* tetragonal Hf₂Ti₂BiSb in I4mm, #107: hybrid DFT (HSE06) theoretical band gap 0.00 eV
* alpha-MoB2 in P6/mmm, (11-20) surface, 6.0 Å film: DFT-LDA theoretical band gap 0.00 eV [measured: bulk MoB2 (hexagonal, P6/mmm): band gap 0 eV (metallic, no gap)]